Computed values

| formula | case | theory | remark | result |
|---|---|---|---|---|
| O vacancy near the interface of amorphous Al2O3 on monolayer WSe2 | 1.7 Å into the amorphous Al2O3 from interface 1, total charge +2, reaction: H in the O vacancy + H on a nearby anion → the vacancy + H2 | r2SCAN+rVV10 + transition-state theory with a kT/h prefactor | one path at one site in one model; may include a change elsewhere in the stack; a higher saddle may be missing; an end point may not be fully relaxed; more than one step, with one saddle converged; the reactants have a lower arrangement; not checked against measurements | lg(k_f/s⁻¹), ZPE-corrected, at 125 °C -2.0; lg(k_f/s⁻¹), ZPE-corrected, at 400 °C 4.3 |
| a shorted capacitor of wurtzite ZnO (0001) between Cu(111) electrodes | 8 cation planes thick, fcc Cu strained to fit the film, abrupt single-domain model | r2SCAN+rVV10 | not checked against measurements; sensitive to the k-mesh; a band edge is near the Fermi level in r2SCAN+rVV10, so carriers may spill into the film | electric displacement field at the center of the film 88.1 μC cm⁻² |
| reaction Ti(N(CH3)2)3(Cp)* → Ti(N(CH3)2)2(Cp)* + N(CH3)2* on Si-terminated C54-TiSi2(111) precovered with 2.8 (Cp) per nm² | in-plane cell area 1.82 nm² | harmonic transition-state theory on rev-vdW-DF2 | this method missed its lab check on clean surfaces' barriers; may be too fast, as any rise to the separated fragments isn't counted | log10(k_f/s⁻¹) at 200 °C -3.6; log10(k_f/s⁻¹) at 300 °C -0.9; log10(k_f/s⁻¹) at 400 °C 0.9; log10(s_r) at 300 °C, with s_r the reactive sticking coefficient without blocking by the layer -13.5 |
| reaction Ru(cymene)(tmm)* → Ru(cyclo[C(C(CH3)2)CHCHC(CH3)CHCH])(tmm)* + H* on Ru(0001) precovered with 1.9 tmm per nm² | 1.59 nm² cell, cymene: p-cymene, tmm: trimethylenemethane | optB88-vdW//rev-vdW-DF2 | the same calculation in rev-vdW-DF2 missed its lab check on clean surfaces' barriers; the barrier may be too high, as the path starts above the reactants' lowest state | intrinsic activation energy of the surface step, from the adsorbed reactant 1.42 eV |